Computed values

We ran DFT (r2SCAN) on hexagonal In3Ta3O6(BO3)2 (P-62m) and found that its hole effective mass in the ab plane is 2.9 m₀ and its c-axis hole effective mass is 0.49 m₀.

We ran DFT (r2SCAN) on orthorhombic BaIn2O4 (Pnma) and found that its c-axis hole effective mass is 2.9 m₀, its hole eff. mass (b direction) is 4.6 m₀ and its effective mass of holes in the a direction is 7.8 m₀.

We ran DFT (r2SCAN) on PuB4O8 (C2/c) and found that its hole band mass in a direction inclined at 2° to [001] is 4.2 m₀, its hole eff. mass (b direction) is 9.0 m₀ and its effective hole mass along a direction tilted 2° from the normal to the b–c plane is 31 m₀.

When monoclinic MnSe5 (P2/m) is calculated with r2SCAN+rVV10, the hole band mass in a direction inclined at 15° to [001] is 0.64 m₀, the hole eff. mass (b direction) is 0.96 m₀ and the effective hole mass along a direction tilted 15° from the normal to the b–c plane is 1.1 m₀.

We ran r2SCAN+U on monoclinic Na3FeRh2O6 (C2/m) and found that its hole eff. mass (b direction) is 4.6 m₀ and its effective mass of holes in the a direction is 5.4 m₀.

We ran DFT (r2SCAN) on tetragonal Li6MoN4 (P42/nmc) and found that its hole effective mass in the ab plane is 1.2 m₀ and its c-axis hole effective mass is 8.4 m₀.

When rhombohedral Pm6WO12 (R-3) is calculated with DFT (r2SCAN), the hole effective mass in the ab plane is 2.7 m₀ and the c-axis hole effective mass is 9.5 m₀.

When C10H12Cl2O4 (P21/c) is calculated with r2SCAN+rVV10, the c-axis hole effective mass is 9.5 m₀ and the hole eff. mass (b direction) is 9.8 m₀.

We ran r2SCAN+rVV10 on triclinic C12H14ClNO2S (P-1) and found that its hole effective mass at 20° from the b axis is 6.5 m₀ and its effective hole mass along a direction tilted 22° from the normal to the b–c plane is 32 m₀.

When K2NbBr2Cl4 (C2/m) is calculated with r2SCAN+rVV10, the effective hole mass along a direction tilted 14° from the normal to the b–c plane is 1.4 m₀, the hole eff. mass (b direction) is 2.0 m₀ and the hole band mass in a direction inclined at 14° to [001] is 2.6 m₀.

When tetragonal Cs2Th(PO4)2 (I41/amd) is calculated with DFT (r2SCAN), the hole effective mass in the ab plane is 1.9 m₀ and the c-axis hole effective mass is 15 m₀.

We ran r2SCAN+rVV10 on monoclinic Cu2CdGeTe3S (Cm) and found that its hole effective mass perpendicular to the bc plane is 0.15 m₀, its c-axis hole effective mass is 1.2 m₀ and its hole eff. mass (b direction) is 1.4 m₀.